Task: estimate the rev-vdW-DF2 result for Ni_3 cluster on monolayer MoS<sub>2</sub> (without surface reaction) (remark: the same calculation in r2SCAN+rVV10 missed its lab check).
Answer: energy of the heaped or upright form less the flat-lying form 1.27 eV

Q: What does ωB97M-V/SMD//B3LYP-D4 with 12 explicit outer waters give for the dication [Ni(C<sub>5</sub>H<sub>5</sub>N)(H<sub>2</sub>O)<sub>5</sub>]²⁺ in water (octahedral, triplet, ligand bound by 1 ring N; ligand, in any protonation state: pyridine)?
A: The total IAO charge of the explicit outer hydration shell is 0.42 e.

Task: estimate the transition-state theory on r2SCAN+rVV10 result for the reaction Mo(NtBu)2(NMe2)2 → Mo(NtBu)(NMe2)2* + NtBu* (Mo(NtBu)2(NMe2)2 = bis(tert-butylimido)bis(dimethylamido)molybdenum) at a full inhibitor layer of acetylacetone (enol) (bound by Hacac → C5H7O2* + ½ H2; 3.3 per nm²) on bare Mo(110) (1.54 nm² cell, gas at 10 Pa) (remark: not checked against measurements; from a constrained structure, not a true saddle; its electronic state is in doubt; the final products' energy is unknown; the inhibitors move aside, over an unknown barrier; with estimated vibrations).
Answer: log10(net TOF / s⁻¹) at 150 °C, without competing reactions -76.8, log10(net TOF / s⁻¹) at 250 °C, without competing reactions -63.3 and log10(net TOF / s⁻¹) at 350 °C, without competing reactions -54.1

Q: What does rev-vdW-DF2 with HSE06 band edges give for substitutional magnesium on the silicon site in 4H-SiC (2a site, 4-fold coordinated by C, average neighbour distance 1.88 Å, with elemental reservoirs) (remark: a lower state may be missing; not checked against measurements)?
A: The energy of defect formation with the Fermi level at the gap centre is 3.58 eV and the most stable charge state with the Fermi level at midgap is -2 e.

Q: What does scalar-relativistic Hartree-Fock give for an isolated Au⁰–Pb⁰ atom pair (head-on impact, CM-frame energies, lowest electronic state obtained) (remark: not checked against measurements)?
A: The distance of closest approach r<sub>0</sub> at E = 300 eV is 1.070 angstrom, the distance of closest approach r<sub>0</sub> at E = 1000 eV is 0.809 angstrom and the distance of closest approach r<sub>0</sub> at E = 3000 eV is 0.605 angstrom.

Task: estimate the ωB97M-V//ωB97X-D3(BJ) result for the unimolecular gas-phase decomposition of Ge(SH)<sub>4</sub> to Ge(SH)<sub>3</sub> + SH (remark: not checked against measurements).
Answer: BDE(0 K) 3.06 eV

Task: estimate the RPBE on r2SCAN geometries result for the Si primary knock-on atom (PKA) in SiGe (space group F-43m) (144-atom simulation box at 0 K, individual trajectory at recoil energy 22.6 eV, 4 bonded Ge neighbours, impulse along [1 1 0.17] at 28° to the direction towards one of them, Si atom 3.9 Å forward along the recoil axis and 0.5 Å off it) (remark: not checked against measurements).
Answer: excess potential energy ΔE<sub>pot</sub> over the pristine lattice at the trajectory's highest-energy snapshot 15.28 eV

Q: What does r2SCAN+rVV10 give for Sc-doped wurtzite GaN with Sc on 8.33% of cation sites ((0001) film, +3% biaxial strain, Ga<sub>44</sub>Sc<sub>4</sub>N<sub>48</sub> SQS cell, homogeneous polarization switching via the h-BN-like structure)?
A: The ½ΔP on switching, c-axis component is 118.6 μC/cm2, the mean displacement of the anion sublattice relative to the cation sublattice is 1.152 angstrom and the effective charge per anion over the polarization reversal path is -3.09 e.